DFT results

[PBEsol] Pd4Ni4Pt (I4/mmm, #139): DOS within ~0.2 eV of E_F = 1.555 states/eV per atom, spin polarization near E_F = -71.51 %, largest single-site spin moment (m_max) = 0.797 Bohr magnetons
[HSE06] Fe2PdAl2B2 (Cmmm, #65): DOS within ~0.2 eV of E_F = 0.217 states/eV per atom, spin polarization near E_F = -13.65 %, largest single-site spin moment (m_max) = 2.011 Bohr magnetons
[PBEsol] ordered Ba0.5Sr0.5Ca2PBi (P4mm, #99), ordered, space group P4mm, 100% unlike pairs: energy relative to the I4mm ordering = 4.622 meV atom⁻¹
[r2SCAN] Mg4HgPbSe4Te2 (Cm, #8), +3% (010) biaxial strain: volume = 31 Å³ per atom